Calculated properties

formula  space group  case  functional  theoretical band gap [eV]
ordered Sn0.25Ge0.375Si0.375  Cmm2  -  PBEsol  0.00
C2Ge2Pb3Sn  Pmm2  under biaxial strain of +1.6% in the (001) plane  rMS-RPBEl  0.00
Cl4Cs2F2Mn  I4/mmm  -  evGW0@r²SCAN  4.65
Pb2S2SeSn2Te  Pm  -  GW (G0W0@PBEsol)  0.96
InGaY4N6  Cm  -  vdW-DF-cx  1.06
ordered Rb0.5Li0.5Br  Immm  +1.5% axial strain in the [100] direction  DD-r²SCANH  7.27
AlMoTi4  P4/mmm  -  HSE06  0.00
TiCu5Sb  P4/mmm  -  HSE06  0.00